Calculated properties

compound, space group, method, result
RbTi₂OSe₂, No. 123, r2SCAN, magnetization M 0.00 μB/atom
HfCoCuIn, F-43m, r2SCAN, mean atomic volume 15.8 Å3/atom